| Crystal | System | Functional | Remark | Increase in resistance-area product over the clean boundary [fΩ m²] | Resistance-area product [fΩ m²] | Mean probability of electron backscattering at the interface [%] | G/A (Landauer) [×10¹⁵ S/m²] |
|---|---|---|---|---|---|---|---|
| Si at the Σ9 (114)[1-10] symmetric tilt grain boundary in bcc W | substituting for W, 4.69 solute atoms per nm² | PBEsol with spin–orbit coupling + Landauer transport | the same calculation in r2SCAN missed its lab check on pure metals' clean boundaries; may not be converged | 0.81 | 2.40 | 66.0 | 0.2745 |
| B at the Σ13 (320)[001] symmetric tilt grain boundary in fcc Cu | interstitial, 1.45 solute atoms per nm² | LAK + Landauer transport | the same calculation in r2SCAN missed its lab check on pure metals' clean boundaries; may not be converged | 0.063 | 0.184 | 17.6 | 0.9579 |
| Ta in the Σ = 5 (310) symmetric tilt boundary of fcc Ir, tilt axis [001] | sitting substitutionally on Ir positions, solute excess counted as 1.07 solute atoms per nm² | PBEsol with spin–orbit coupling + Landauer transport | the same calculation in r2SCAN missed its lab check on pure metals' clean boundaries; may not be converged | 0.046 | 0.872 | 63.0 | 0.7224 |
| Ag solute at the (11-23)[1-100] STGB in hcp Ru | sitting substitutionally on Ru positions, solute excess counted as 1.21 solute atoms per nm² | r²SCAN + Landauer transport | this method missed its lab check on pure metals' clean boundaries; may not be converged | 0.019 | 0.669 | 53.8 | 0.8046 |
| Mo at the Σ11 [1-10] symmetric tilt grain boundary with (113) boundary plane in fcc Rh | sitting substitutionally on Rh positions, solute excess counted as 8.35 solute atoms per nm² | LAK + Landauer transport | the same calculation in r2SCAN missed its lab check on pure metals' clean boundaries; the solute hardly binds there; the solute's site lies off the boundary plane; may not be converged | 0.313 | 0.499 | 54.3 | 1.089 |
| Mg substituting for Ni at the (011) twin boundary in MnP-type NiSi | 3.01 solute atoms per nm² | LAK + Landauer transport | the same calculation in r2SCAN missed its lab check on pure metals' clean boundaries; the solute changed the boundary's structure; may not be converged | 0.23 | 2.11 | 54.1 | 0.2562 |
| Ru at the Σ7(321)[-111] symmetric tilt GB in bcc Mo | sitting substitutionally on Mo positions, solute excess counted as 2.69 solute atoms per nm² | LAK + Landauer transport | the same calculation in r2SCAN missed its lab check on pure metals' clean boundaries; the solute changed the boundary's structure; may not be converged | 0.061 | 0.863 | 49.7 | 0.5758 |